According to r²SCAN, an In atom (neighbours O at 2.10, 2.15, 2.16, 2.24, 2.25 and 2.61 Å; nearest metal Zn at 3.07 Å; 4.89 Å from the defect) at an O vacancy (charge +1; the missing O was bonded to 1 In and 2 Zn; nearest metals In at 1.4 Å, Zn at 2.5 Å, Zn at 2.8 Å, In at 3.0 Å and Zn at 3.2 Å) in amorphous InGaZnO_x (In/Ga/Zn molar ratio 2/1/3) (remark: a learned potential made the glass; this form is never the stable one in HSE06) has a net s spin on the atom (in its PAW sphere) of 0.002 electrons, a net p spin on the atom (in its PAW sphere) of 0.001 electrons and a net d spin on the atom (in its PAW sphere) of 0.000 electrons.
According to HSE06-D3(BJ)//r2SCAN+rVV10 with a ωB97M-V cluster correction, the etch step (*Si)2(*SiF)GeF + F(g) → (*Si)2GeF2 + *SiF• (F• breaking the Ge-Si dimer bond, from the Ge side) on Si0.5Ge0.5(100)-(2×1), with one F on each dimer atom (at a site where one Ge atom starts bonded to F at 1.74, Si at 2.40, Si at 2.41, Si at 2.46 Å, 1.22 nm² cell) (remark: not checked against measurements; one random arrangement of the alloy) has a reaction energy (from the separated reactants to the product) of -3.03 eV.
At the PBEsol (partly with r2SCAN force constants) + T-matrix and Boltzmann transport level, nickel at an interstitial site (Ni_i) in boron nitride (BN) (F-43m, #216) (within the relaxation time approximation at 300 K, 1 × 10^20 defects per cm^3, each with charge +2 and 2 unpaired electrons, no scattering by free carriers) (remark: the same calculation in r2SCAN missed its lab check on dopants that give free carriers; the defect's scattering is probably a little low; leaves out scattering by the defect's spin or reorientation; rough, as a distortion around the defect is nearly unstable) shows a phonon frequency (below which 50% of the heat is carried) of 8.6 THz and a phonon mean free path (below which 50% of the heat is carried) of 91 nm.
At the ωB97M-V//ωB97X-D3(BJ) level, an intermediate species in the vapor-phase ligand exchange of BF3 with AlCl3 producing BClF2 and AlCl2F (S = 0, new bonds formed and old bonds not yet broken) (remark: not checked against measurements) shows an enthalpy at 298 K relative to the separated reactants of -39.2 kJ/mol.
According to r2SCAN+rVV10//rev-vdW-DF2, SiHCl(ads) → SiCl(ads) + H(ads) on Si-terminated Mo5Si3(110) (remark: not checked against measurements) has a reaction energy (each species adsorbed separately) of -0.28 eV.
At the PBEsol (partly with r2SCAN force constants) + T-matrix and Boltzmann transport level, gold incorporated on the silicon sublattice (AuSi) in beta-silicon nitride (P63/m, #176) (charge state -3, off-center Au, free-carrier scattering neglected, defect concentration 1×10²⁰ cm⁻³, directionally averaged) (remark: the same calculation in r2SCAN missed its lab check on dopants that give free carriers; the defect's scattering is probably a little low; this method makes the pure crystal's conductivity far too high) shows a lattice thermal conductivity at 300 K (with only the defect's force-constant change) of 54.8 W/(m K).
According to PBE0-D3(BJ), gaseous PMe2(SMe) has a P-C distance (centre to ligand) of 1.840 Å, a P-S distance (centre to ligand) of 2.112 Å, an intrinsic atomic orbital charge on the central P of 0.49 e and a Bader charge on the central P of 1.38 e.
According to r2SCAN+rVV10, a substitutional nitrogen dopant (NTe) in tellurium-I has a Bader charge of the N atom (defect charge -1) of -1.19 e.